{"compound": "amorphous B₂₀Ni₇₄Si₆", "method": "r²SCAN", "remark": "a learned potential made the glass; this method failed its lab check", "κ_lat at T = 300 K [W/m·K]": 0.97}
{"compound": "amorphous B₂₁Co₅₆Fe₂₃", "method": "r²SCAN", "remark": "a learned potential made the glass; this method failed its lab check", "κ_lat at T = 300 K [W/m·K]": 0.91}
{"compound": "amorphous Co₅₇P₂₅Ta₁₈", "method": "r²SCAN", "remark": "a learned potential made the glass; this method failed its lab check", "κ_lat at T = 300 K [W/m·K]": 0.58}
{"compound": "amorphous B₁₀Co₅₅Fe₃₅", "method": "r²SCAN", "remark": "a learned potential made the glass; this method failed its lab check", "κ_lat at T = 300 K [W/m·K]": 0.97}
{"compound": "amorphous Co₃₃.₃Zr₆₆.₇", "method": "r²SCAN", "remark": "a learned potential made the glass; this method failed its lab check", "κ_lat at T = 300 K [W/m·K]": 0.63}
{"compound": "amorphous Co₇₂Fe₁₀Ta₁₁Zr₇", "method": "r²SCAN", "remark": "a learned potential made the glass; some cells are partly ordered; this method failed its lab check", "κ_lat at T = 300 K [W/m·K]": 0.73}
{"compound": "amorphous B₈Co₁₈Fe₅₁P₂₃", "method": "r²SCAN", "remark": "a learned potential made the glass; this method failed its lab check", "κ_lat at T = 300 K [W/m·K]": 0.79}
{"compound": "amorphous B₁₂Co₈₂Ta₆", "method": "r²SCAN", "remark": "a learned potential made the glass; this method failed its lab check", "κ_lat at T = 300 K [W/m·K]": 0.86}